DFT results

| Formula | Space group | Functional | Mean Bader basin volume (La) [Å³] | Mean Bader basin volume (Ru) [Å³] | Mean Bader basin volume (Ga) [Å³] |
|---|---|---|---|---|---|
| orthorhombic LaRuGa₄ | #63 | r2SCAN | 21.7 | 20.0 | 18.3 |